DFT results

* K₂Ca₂WO₆ (space group No. 12): r2SCAN hole mass (along b) 2.7 m_e, hole mass (at 2° from a) 4.0 m_e, hole mass (at 2° from the normal to the ab plane) 12 m_e
* CaY₃Ru (space group No. 12): r2SCAN field gradient Vzz (Ca) 1.83 ×10²¹ V/m², field gradient's asymmetry (Ca) 0.19, quadrupole coupling size (Ca) 1.80 MHz, highest NQR line (Ca) 0.385 MHz, field gradient Vzz (Ru) 6.28 ×10²¹ V/m², field gradient's asymmetry (Ru) 0.86
* Ba₂Np₂O₇ (space group No. 74): r²SCAN shifted to the HSE06 gap refractive index at 589 nm (along a) 2.14, refractive index at 589 nm (along b) 2.16, refractive index at 589 nm (along c) 2.12
* CaFeNiAs₂ (space group No. 119): r2SCAN field gradient Vzz (Ni) 0.27 ×10²¹ V/m², field gradient's asymmetry (Ni) 0.06, quadrupole coupling size (Ni) 1.05 MHz, highest NQR line (Ni) 0.523 MHz, field gradient Vzz (As) 9.53 ×10²¹ V/m², field gradient's asymmetry (As) 0.40